First-principles data

- monoclinic Ba16AsP7O24N8 (space group Cm): r2SCANh total magnetic moment per atom 0.00 μ_B/atom
- tetragonal Ga2GeTe (space group I-42d): rev-vdW-DF2 total magnetic moment per atom 0.00 μ_B/atom
- triclinic LiNd(SeO4)2 (space group P-1): r2SCAN (remark: 4f moments left out) total magnetic moment per atom 0.00 μ_B/atom
- triclinic iron scandium iridium oxide (FeSc17Ir6O36) (space group P1): r2SCAN (remark: the magnetic order is undecided) total magnetic moment per atom 0.08 μ_B/atom
- NiIrF6 (space group R-3): r2SCAN total magnetic moment per atom 0.38 μ_B/atom
- Mo6Fe7 (space group R-3m): PBEsol (remark: the magnetic order is undecided) total magnetic moment per atom 0.25 μ_B/atom
- tetragonal lithium scandium antimonide (LiScSb) (space group P4/nmm): r2SCAN+rVV10 total magnetic moment per atom 0.00 μ_B/atom
- triclinic lutetium aluminum ruthenium oxide (Lu17Al6RuO36) (space group P1): r2SCAN (remark: the magnetic order is undecided) total magnetic moment per atom 0.05 μ_B/atom
- Bi2Te3-type indium sesquitelluride: rev-vdW-DF2 total magnetic moment per atom 0.00 μ_B/atom
- tetragonal intermetallic Nb2Sn (space group P42/mnm): r2SCAN total magnetic moment per atom 0.00 μ_B/atom
- tetragonal calcium copper germanide (CaCu6Ge2) (space group P4/mmm): r2SCAN+rVV10 total magnetic moment per atom 0.00 μ_B/atom
- rhombohedral scandium titanium tin oxide (Sc4Ti3SnO14) (space group R-3m): r2SCAN total magnetic moment per atom 0.00 μ_B/atom